Simulation summary

With harmonic transition-state theory on RPBE//rev-vdW-DF2, we obtain for the reaction WO2Cl2* + SiI3* → WO2Cl* + SiClI3* on Si-terminated tetragonal WSi2(112) (remark: only an estimate, as no saddle converged; further bonds break past the saddle) a log10 of the forward rate constant in s⁻¹ at 200 °C, per site at unit coverages of -3.7, a log10 of the forward rate constant in s⁻¹ at 300 °C, per site at unit coverages of -0.9 and a log10 of the forward rate constant in s⁻¹ at 400 °C, per site at unit coverages of 1.1.

With r2SCAN+rVV10//rev-vdW-DF2, we obtain for Ru(PF₃)₅* → Ru(PF₃)₄* + PF₃* on Ru(0001) (remark: the same calculation in rev-vdW-DF2 missed its lab check; the saddle is mainly another motion than the bond's breaking) a forward activation barrier from the adsorbed reactant of 0.15 eV and an E_TS − E(gas-phase reactant) of -0.64 eV.